formula; case; functional; on-site force constant of Sn (in any direction) [eV/Å²]
GaSb; Sn(Sb), charge state -1; r2SCAN meta-GGA; 10.1